Simulation summary

Q: What does r²SCAN give for rhombohedral B₄PAs₂Sb (R3m, no. 160)?
A: The a is 3.426 Å and the length of lattice vector c is 33.65 Å.

Q: What does BEEF-vdW give for an atomically thin sheet of monoclinic Hf₂VS₄Te₂ (C2/m, no. 12) (2 monolayers)?
A: The electron spin polarization in an energy window around EF is 79.68 % and the maximum spin magnetic moment on a single atom is 1.526 μB.

Q: What does OFR2 give for Mg4NiZn (Fmmm)?
A: The electronic DOS in a window of about ±0.4 eV centered on the Fermi energy is 0.415 states/eV per atom.

Q: What does PBEsol give for a (001) slab of monoclinic NiNbO₄ (C2/m, no. 12) (12.2 Å thick film)?
A: The electronic DOS in a window of about ±0.2 eV centered on the Fermi energy is 0.173 states/eV per atom, the electron spin polarization in an energy window around EF is 11.56 % and the maximum spin magnetic moment on a single atom is 0.910 μB.

Q: What does Stillinger-Weber (force field) give for a (112̄0) slab of trigonal Zn₃S₂Te (P3m1, no. 156) (7.9 Å thick film)?
A: The E_surf is 0.9 J m⁻².

Task: estimate the PBEsol+DMFT result for a Pt_Pd center (next to 10 Pd and 2 Te) in cubic Pd₇Te (Fm3̄m, no. 225) (doped with 14.3% platinum).
Answer: largest long-lived d-shell local moment in the paramagnetic state 0.060 μB and largest instantaneous d-electron local moment 0.681 μB

Task: estimate the rVV10 result for HfZrSeTe3 (Cm).
Answer: bulk modulus K 29 GPa

Task: estimate the PBEsol result for a neutral V_Cr center (next to 10 Al and 4 Cr) in orthorhombic CrAl (Pnma, no. 62) (32-atom supercell, Al-rich conditions) (remark: doubtful).
Answer: formation energy E_f 1.9 eV

Q: What does r2SCAN+D3(BJ) give for a sheet of BSe (R-3m) (2 layers)?
A: The ionisation energy is 5.4 eV.

Q: What does MS0 give for tetragonal Ca₃Ag₂ (P4/mbm, no. 127)?
A: The electronic DOS in a window of about ±0.2 eV centered on the Fermi energy is 0.719 states/eV per atom.

Q: What does r²SCAN give for a (010) slab of orthorhombic La₂AgCu (Pmn2₁, no. 31) (7.5 Å thick film)?
A: The E_surf is 1.0 J m⁻².

Task: estimate the PET-OMat-S (machine-learned potential) result for a neutral Ti vacancy in TiV2MoN4 (P3m1) (32-atom cell, from the pure elements).
Answer: formation energy E_f 2.5 eV

Task: estimate the PBEsol result for a Ge_Bi center in rhombohedral Bi₆MoO₁₂ (R3̄, no. 148) (sublattice concentration 1/18).
Answer: substitutional energy 0.0 eV

Task: estimate the r2SCAN+SOC result for a neutral V_Ti center in cubic Ti₃Ge (Pm3̄n, no. 223) (32-atom supercell, Ge-rich conditions).
Answer: formation energy E_f 0.8 eV

Q: What does HISS give for a F_O center (site 4 of 8) in monoclinic HfNb₂TiO₈ (Pm, no. 6) (sublattice concentration 1/16)?
A: The electronic DOS in a window of about ±0.4 eV centered on the Fermi energy is 0.157 states/eV per atom.

Q: What does HSE06 give for the (100) surface of Zr5FePt2 (Pbam) (7.2 Å film)?
A: The electronic DOS in a window of about ±0.2 eV centered on the Fermi energy is 0.430 states/eV per atom.